## an O vacancy with added 2 H near the interface of amorphous Al2O3 on amorphous InGaZnO4, 2.4 Å into the amorphous InGaZnO4 from interface 1
HSE06 results
remark: one site in one model; a nearby site is lower; a lower state of another sort isn't counted; a lower structure may be missing; the passivant doesn't stay bonded at the defect; includes a wider rearrangement of the stack; not checked against measurements
binding energy (positive if bound) relative to 2 separate atoms of interstitial H 4.7 Å into the amorphous InGaZnO4, Fermi level at the VBM of amorphous InGaZnO4: -0.85 eV
EB (bound if positive) relative to 2 separate interstitial H atoms at 4.7 Å in a-InGaZnO4, for EF = E_midgap(a-InGaZnO4): -0.85 eV